Calculated properties

With PET-OMAD-S (machine-learned potential), we obtain for hexagonal ordered Si0.5Ge0.5 (space group P6_3/mmc, #194) an energy relative to the I-4m2 structure of 57.00 meV/atom. With rev-vdW-DF2, we obtain for rhombohedral GeSb2Se4 (space group R3m, #160) an energy relative to the I-4m2 structure of -83.44 meV/atom. Calculations on cubic PbSi (space group F-43m, #216) with r²SCAN (remark: doubtful: it includes the strain energy of another functional's geometry) yield an energy relative to the I-4m2 structure of -188.7 meV/atom. With LDA+SOC, we obtain for cubic SiGa (space group Pm-3m, #221) (remark: doubtful: it includes the strain energy of another functional's geometry) an energy relative to the I-4m2 structure of 138.3 meV/atom. Calculations on SnGe (space group P63mc) with GFN1-xTB (tight binding) yield an energy relative to the I-4m2 structure of 155.8 meV/atom. Calculations on tetragonal SnSi2 (space group I4/mmm, #139) with PET-OMAD-S (machine-learned potential) yield an energy relative to the I-4m2 structure of 177.8 meV/atom. With PBE+U, we obtain for Li2NiCuO4 (space group P2/m) (remark: doubtful: it includes the strain energy of another functional's geometry) an energy relative to the I-4m2 structure of -48.56 meV/atom. With optB86b-vdW, we obtain for cubic PbGa (space group Pm-3m, #221) (remark: doubtful) an energy relative to the I-4m2 structure of -100.0 meV/atom. With GGA-PBEsol, we obtain for rhombohedral PbSn (space group R-3m, #166) (remark: doubtful: it includes the strain energy of another functional's geometry) an energy relative to the I-4m2 structure of -62.52 meV/atom. Calculations on TiVO4 (space group I-4m2) (started as F222) with CHGNet 0.3.0 (machine-learned potential) yield an energy relative to the I-4m2 structure of 0.00 meV/atom. With r²SCAN, we obtain for α-quartz GeO2 (remark: doubtful: it includes the strain energy of another functional's geometry) an energy relative to the I-4m2 structure of -28.71 meV/atom. Calculations on SiIn (space group P63mc) with PET-MAD-S 1.6 (machine-learned potential) yield an energy relative to the I-4m2 structure of 27.14 meV/atom. Calculations on orthorhombic ordered Hf0.5Zr0.5O2 (space group Cmmm, #65) with r²SCAN yield an energy relative to the I-4m2 structure of 11.20 meV/atom. Calculations on low cristobalite (SiO2) with BKS (force field) yield an energy relative to the I-4m2 structure of -232.7 meV/atom. Calculations on PbGe (space group F-43m) with GGA-PBE (remark: doubtful: it includes the strain energy of another functional's geometry) yield an energy relative to the I-4m2 structure of -43.60 meV/atom.